Simulation summary

With PBEsol, we obtain for Li3Ag (P63/mmc) a mean atomic volume of 16 Å³ per atom.

Calculations on substitutional Ni on the Rh site in Zr2Rh (I4/mcm) (substituted fraction x = 1/8) with r²SCAN yield a near-Fermi-level density of states (DOS, window half-width ≈ 0.4 eV) of 1.184 states/eV per atom.

With PBE, we obtain for SiGeO4 (Cmmm) a mean atomic volume of 9 Å³ per atom.

Calculations on the (110) WMn2Sn surface (Fm-3m) (slab thickness = 4.3 Å) with r²SCAN (remark: doubtful) yield a work function of 4.5 eV.